hexagonal BaAu5 intermetallic (No. 191) (r2SCAN structure) was studied in r²SCAN with spin–orbit coupling, where its G/A (ballistic) across (0001) equals 0.596 ×10¹⁵ S/m², its G/A (ballistic) across (10-10) equals 0.411 ×10¹⁵ S/m², its G/A (ballistic) across (11-20) equals 0.430 ×10¹⁵ S/m² and its G/A (ballistic) across (10-11) equals 0.557 ×10¹⁵ S/m².

trigonal lithium zirconium selenide (LiZrSe2) (No. 164) (r2SCAN structure) was studied in LAK (remark: the lattice has imaginary phonons at 295 K in one or more functionals), where its ρ₀λ product along a (constant mean free path approximation) equals 12.6 ×10⁻¹⁶ Ω m², its ρλ along the c axis at constant λ equals 102 ×10⁻¹⁶ Ω m² and its ρ×λ figure of merit (constant mean free path, from the isotropic average of the conductivity tensor) equals 17.8 ×10⁻¹⁶ Ω m².

subsurface interstitial O under the Al/Ir-terminated IrAl(110) surface (the most weakly bound atom of an adsorbed layer of 5.9 O atoms/nm² (3 per cell), with the others left on the surface, most stable site up to 2.15 Å deep) was studied in rev-vdW-DF2 (remark: metastable, as a structure with another adatom moved lies lower), where its height of O relative to the top atomic plane of the clean surface equals -1.13 Å, its shortest O–Al distance equals 1.82 Å, its shortest O–Ir distance equals 2.16 Å, its nearest-neighbor O–O distance between this atom and the rest of the layer equals 2.73 Å and its atoms-in-molecules (AIM) charge of oxygen equals -1.31 e.

Within r²SCAN+rVV10, β-Si3N4(0001) with 6.0 Cl and 6.0 NH per nm² (remark: a thin slab's edges, which may be those of its other face) is found to have a vacuum-aligned VBM energy of -6.46 eV.

the gas-phase dissociation BCl3(NCMe) → BCl2(NCMe) + Cl (NCMe: acetonitrile) was studied in CCSD(T)//ωB97X-D3(BJ) (remark: not checked against measurements), where its bond dissociation energy at 0 K equals 3.74 eV.

Within PBE0-D3(BJ)//ωB97X-D3(BJ), the oxidative addition [Ir(Me-amd)(CO)2] + NH3 → [IrH(Me-amd)(NH2)(CO)2] in the gas phase (Me-amd: N,N'-dimethylacetamidinate) (remark: the same calculation in ωB97M-V missed its lab check on activation energies) is found to have an enthalpy of the singlet transition state relative to the separated reactants at 298 K of 142.1 kJ mol⁻¹.

The reaction Zn* + 2 F* → Zn vacancy + ZnF2(g) at a top Zn atom (originally bonded to 5 F) on (110) ZnF2 surface (1.65 nm² cell) was studied in r²SCAN+rVV10 (remark: not checked against measurements), where its ΔE_des of the etch product equals 4.03 eV.

Within r²SCAN+rVV10, atomic N/W(110), clean surface (coverage 0.88 per nm²) is found to have a Bader charge on the adsorbate (net, positive for electron loss) of -1.35 e, a change in surface work function due to the adsorbate of 0.02 eV and an adsorbate magnetic moment, Hirshfeld spin analysis, magnitude of 0.00 μB.

Within PBEsol, (Mg, Hf)-codoped w-AlN with Mg on 8.33% and Hf on 8.33% of cation sites ((0001) film at +3% biaxial strain, one quasi-random Al40Mg4Hf4N48 cell) (remark: not checked against measurements) is found to have a lattice parameter a of 3.275 Å and a c of 4.861 Å.

Within PW6B95-D3(BJ)//ωB97X-D3(BJ), the reactant complex of the gas-phase reaction HfCp2Cl2 + HOSiH2OSiH2OH → Hf(OSiH2OSiH2OH)Cp2Cl + HCl (singlet; second reactant: a molecular model of a pair of neighbouring silanols; surface modeled: silica) (remark: not checked against measurements) is found to have an enthalpy relative to the separated reactants at 298 K of -47.3 kJ mol⁻¹.

the gas-phase reaction ZnMe(NHEt) → ZnMe(NH2) + C2H4 was studied in transition-state theory on r²SCAN-D4//PBE0-D3(BJ) (remark: not checked against measurements), where its log10(k∞/s⁻¹) at 200 °C equals -14.6, its log10(k∞/s⁻¹) at 300 °C equals -9.7 and its log10(k∞/s⁻¹) at 400 °C equals -6.2.

gaseous Mo(NH2)3 (name: triamidomolybdenum) was studied in CCSD(T)//ωB97X-D3(BJ) (remark: not checked against measurements), where its IE_v equals 8.17 eV, its adiabatic IP equals 6.73 eV and its VEA equals 0.31 eV.

Within rev-vdW-DF2, the surface reaction SiH3F_ads → SiH3_ads + F_ads on single-crystal Ru(0001) (remark: this method missed its lab check; it probably has a faster way to split; only an estimate, as no saddle converged; a reactant or product has no intact minimum) is found to have an ETS − E(gas-phase reactant) of -1.40 eV.

Cu in the symmetric tilt Σ3(112)/[1-10] GB of fcc Al (one solute atom per 0.78 nm²) was studied in PBEsol (remark: the same calculation in r2SCAN missed its lab check), where its E_seg at the most favorable segregation site, relative to a substitutional site in bulk Al (negative if bound) equals -0.26 eV.

the reaction SiH4* → SiH3* + H* on Ni/Si-terminated NiSi(111) precovered with 1.9 acac per nm² (1.54 nm² cell, acac: acetylacetonate) was studied in RPBE//rev-vdW-DF2 (remark: not checked against measurements), where its ΔE_rxn (species adsorbed separately) equals -0.96 eV.

Cu adatom on freestanding pristine 1H-MoS2 monolayer, biaxially stretched by 2% was studied in HSE06+rVV10 on r²SCAN+rVV10 geometries (remark: not checked against measurements), where its ΔE‡ for passage through the sheet, relative to the landing site equals 3.26 eV.

Within harmonic transition-state theory on rev-vdW-DF2, the reaction Al(N(CH3)2)2(acac)* → Al(N(CH3)2)(acac)* + N(CH3)2* on Al/Sc-terminated Al3Sc(111) (acac: acetylacetonate) (remark: this method missed its lab check on barriers) is found to have a log10 of the rate constant of the forward reaction in s⁻¹ at 200 °C of 3.8, a log10 of the rate constant of the forward reaction in s⁻¹ at 300 °C of 5.5, a log10 of the rate constant of the forward reaction in s⁻¹ at 400 °C of 6.7, a log10 of the reverse rate constant in s⁻¹ at 300 °C, per site at unit coverages of 4.4 and a log10 of the reaction probability per incident gas molecule at 300 °C of 0.0.

gaseous XeF2 (name: xenon difluoride) was studied in ωB97M-V without VV10//ωB97X-D3(BJ), where its electric dipole moment equals 0.00 D.

Within LAK + Landauer transport, the (012) twin boundary in C54 TiSi2 (with a the shortest axis and c the longest) (remark: the same calculation in r2SCAN missed its lab check on pure metals' clean boundaries) is found to have a specific resistance of 2.47 fΩ m², a mean electron reflectance of 59.2 % and a Landauer conductance per unit area of 0.2399 ×10¹⁵ S/m².

Within r²SCAN, (Zn, Nb) co-doped layered hexagonal GaN with 16.7% Zn and 8.33% Nb on the cation sites, layers held flat (stress-free, one quasi-random Ga36Zn8Nb4N48 cell) (remark: not checked against measurements) is found to have a ΔE relative to wurtzite of 374.7 meV per formula unit.

Within r²SCAN+rVV10, ZrO2:Ti (Pca2₁, Ti on 12.5% of cation sites) ((111) film at 0% biaxial strain, one quasi-random Zr28Ti4O64 cell, single domain, axis 1 the long one and 3 along the polarization as counted from fluorite) (remark: not checked against measurements) is found to have a piezoelectric modulus e33 of -2.90 C/m², a piezoelectric modulus e31 of -4.31 C/m², a piezoelectric modulus e32 of -3.33 C/m², a piezoelectric modulus e15 of -0.56 C/m² and a piezoelectric modulus e24 of 0.65 C/m².

Within r²SCAN, the 11 non-hydroxyl O atoms (those within 4 Å of the defect) at interstitial H (charge -1; as a hydroxyl; nearest metals Ga at 2.3 Å, Zn at 2.5 Å, In at 2.7 Å, In at 2.8 Å and Zn at 2.8 Å) in a-InGaZnO (In:Ga:Zn = 2:1:1) (remark: not checked against measurements; a learned potential made the glass; it may ionize in a larger cell; metals trap two of the electrons, and in HSE06 such forms are almost never as stable as charge +1; includes a lasting rearrangement of the glass; without the cell's charged background, about 0.2 eV higher per unit of positive charge) is found to have an initial-state ⟨EB(defect) − EB(no defect)⟩ for the O 1s level of the same atoms of 0.09 eV.

gaseous Cu(NH2) (name: amidocopper) was studied in CCSD(T)//ωB97X-D3(BJ) (remark: not checked against measurements), where its IE_v equals 8.45 eV, its adiabatic IP equals 7.95 eV, its VEA equals 0.68 eV, its electron affinity E(optimized neutral) − E(optimized anion) equals 0.69 eV and its vertical photodetachment energy of the anion equals 0.75 eV.

Within RPBE//r²SCAN+rVV10, the reaction Zn* + WF6(g) → [1 W in Zn's place, with 4 F adsorbed]* + ZnF2(g) at a top Zn atom (originally bonded to 3 O) on clean w-ZnO(10-10) (1.34 nm² cell) (remark: not checked against measurements) is found to have a reaction energy for the conversion step of -0.30 eV.

Within PBEsol (partly with r²SCAN force constants) + T-matrix and Boltzmann transport, a Hf_Zn center in rhombohedral zinc indium gallium oxide (ZnInGaO4) (No. 160) (ordered model, charge +2, no free-carrier scattering, 1e20 defects/cm³, averaged over directions) (remark: the same calculation in r2SCAN missed its lab check on dopants that give free carriers; the defect's scattering is probably a little low; the real, disordered material conducts heat much less well; probably a little high, from the phonon mesh) is found to have a relative decrease in lattice thermal conductivity κL at room temperature of 21 % and an increase in thermal resistivity at room temperature of 11 m K/kW.

Within RPBE//rev-vdW-DF2, the H2O + Cl → HCl + OH reaction with all species adsorbed on Co/Si-terminated CoSi2(110) is found to have a barrier height from the separately adsorbed reactants of 0.42 eV.

O on C's site in B4C (Cm) (on the 2a site with 4 B neighbours at a mean 1.56 Å) was studied in r²SCAN, where its Bader charge of the O atom in charge state +2 equals -1.63 e and its Bader charge of the O atom in charge state 0 equals -1.70 e.

Within r²SCAN, Al-doped SiGe (F-43m, 2.2×10²⁰ cm⁻³, 0.926% of Ge sites substituted) (ordered alloy, periodic array of neutral dopants, at the undoped r2SCAN lattice, no spin-orbit coupling) (remark: the same calculation in HSE06 missed its lab check) is found to have a calculated Δ(EC − EV) of the pristine host with the same density p of jellium-compensated holes of 0.005 eV, an optical mass of the pristine host at the same hole density with compensating jellium of 0.288 m_0 and an unscreened plasma frequency ħω_p (undoped host, same hole density, compensating jellium) of 1.02 eV.

Within PBE0-D3(BJ)//ωB97X-D3(BJ), gaseous ZnMe(NC4H8) (name: methyl(pyrrolidino)zinc) (remark: not checked against measurements; the ion is at best metastable) is found to have an electron affinity E(optimized neutral) − E(optimized anion) of -0.22 eV and a vertical photodetachment energy of the anion of 0.67 eV.

Within transition-state theory with Eckart tunneling on PBE0-D3(BJ)//ωB97X-D3(BJ), SiHCl3 + N2H4 → SiHCl2NHNH2 + HCl (gas-phase protonolysis) (remark: the same calculation in ωB97M-V missed its lab check on rates) is found to have a log₁₀ of the rate coefficient in cm³ molecule⁻¹ s⁻¹ at 100 °C in the high-pressure limit of -18.9, a log₁₀ of the rate coefficient in cm³ molecule⁻¹ s⁻¹ at 200 °C in the high-pressure limit of -17.9, a log₁₀ of the rate coefficient in cm³ molecule⁻¹ s⁻¹ at 300 °C in the high-pressure limit of -17.3 and a log₁₀ of the rate coefficient in cm³ molecule⁻¹ s⁻¹ at 400 °C in the high-pressure limit of -16.8.

An O atom (bonded to 1 In, 1 Ga and 1 Zn; 2.75 Å from the defect) at an O vacancy holding two H (charge 0; as two H on metals; the missing O was bonded to 2 In and 1 Ga; nearest metals Ga at 1.8 Å, In at 2.1 Å, In at 2.4 Å, Ga at 3.4 Å and Zn at 3.5 Å) in a-InGaZnO (In:Ga:Zn = 3:1:2) was studied in r²SCAN (remark: such values missed their lab check; a learned potential made the glass), where its C_Q(¹⁷O) equals 4.84 MHz and its EFG tensor asymmetry equals 0.10.

Within PBE0-D3(BJ), the gas-phase reaction SnH2(AsH3) → SnH2 + AsH3 (remark: not checked against measurements) is found to have a bond dissociation enthalpy (BDE) at 298 K of 60.7 kJ mol⁻¹ and a reaction entropy ΔSr (298 K, 1 bar) of 122 J/(mol K).